First-principles data

HSE06-D3(BJ)//r2SCAN+rVV10 predicts that the ligand transfer F* + CF3COOH → CF3COO* + HF, which hands CF3COO to a top Si atom (originally bonded to 3 O and 1 F) on crystalline SiO₂ in the α-cristobalite form, (101) face, with 4.9 F atoms/nm² (cell area 1.63 nm²) (remark: r2SCAN+rVV10 missed its lab check on barriers) has an Ea from the adsorbed state of 1.23 eV, an energy of the transition state relative to the isolated reactants of 0.80 eV, a reverse activation barrier relative to the adsorbed products of 0.09 eV and an Ea,overall (largest rise from any state to a later one, incl. desorption) of 1.23 eV.